DFT-PBEsol gives tetragonal Mn2FePtNi2(110) (P4mm) (5.8 Å film) (remark: doubtful) a DOS spin polarization near EF of -21.78 %.
DFT-r2SCAN predicts that a substitutional Sc impurity at the Ta site (ScTa) (site 2 of 4) in hexagonal Ta8RuAlC6 (P-6m2) (12.5% Sc) has a unit-cell edge length a of 3.130 angstrom, a unit-cell edge length c of 24.23 angstrom, a mean dopant-site bond length (CN = 3) of 2.228 angstrom and a volume change per atom of 1.948 %.
vdW-DF-C09 gives LiOsF6 (R-3) (remark: doubtful: it relaxed to a cell whose proportions differ from the given one's by over 8%) a largest single-site spin moment (m_max) of 1.960 μ_B.
DFT-HSE06 gives a neutral Ga interstitial in La2ZnGa2 (C2/m) (30-atom cell, from the pure elements) (remark: doubtful: it includes the strain energy of another functional's geometry) a formation energy of 0.56 eV.
DFT-r2SCAN predicts that monoclinic MgZnCdS2Se (Cc) has an electron band mass of 0.20 mₑ.
r2SCAN+SOC predicts that a neutral Ge-on-Pd antisite (14-fold site) in La2Pd5Ge2 (P4/mmm) (36-atom cell) has a density of states within about 0.4 eV of the Fermi energy of 0.399 states/eV per atom.
MACE-MPA-0 (machine-learned potential) predicts that a neutral missing Ti atom (VTi) (site 2 of 2) in hexagonal Ti6GaSi (P-6m2) (24-atom cell, from the pure elements) has a formation energy of 1.60 eV.
BEEF-vdW predicts that orthorhombic MnRh6Cd3In2 (Cmmm) has a net magnetic moment μ of 0.37 Bohr magnetons per atom.
DFT-PBEsol predicts that monoclinic ScInCrF6 (C2) has a bulk modulus of 22 GPa.
DFT (LDA) gives rhombohedral Pb3SnO6(11-20) (R-3) (11.9 Å film) a CBM depth below vacuum of 4.57 eV.
DFT-HSE06 gives a substitutional Au impurity at the Cu site (AuCu) in tetragonal YCu4Al2 (I4/mmm) (1 in 16) a substitution energy of -0.58 eV.
HISS predicts that tetragonal MoCoNi2Si5 (I-4m2) has a theoretical Eg of 0.00 eV.
optPBE-vdW predicts that the (101) surface of Hf4SnGe (P4/mcc) (6.3 Å film) (remark: doubtful: it includes the strain energy of another functional's geometry) has a specific surface energy of 1.75 J/m².
DFT-r2SCAN predicts that cubic ScIrCoGa (F-43m) has a density of states within about 0.2 eV of the Fermi energy of 0.225 states/eV per atom, an average electron speed at the Fermi level of 3.150 10⁵ m/s, a shear modulus (VRH average) of 93.04 GPa, a Young's modulus (Voigt–Reuss–Hill average) of 239.2 GPa, an elastic constant C11 of 288.4 GPa and an elastic constant C12 of 134.5 GPa.
DFT-r2SCAN predicts that a neutral missing C atom (VC) in hexagonal Zr5AlC2 (P-6m2) (32-atom cell) has a density of states within about 0.4 eV of the Fermi energy of 0.611 states/eV per atom.
vdW-DF2 predicts that a neutral In-on-Ti antisite (6-fold site) in Ti3InN2 (P63/mmc) (48-atom cell) has a density of states within about 0.4 eV of the Fermi energy of 0.572 states/eV per atom.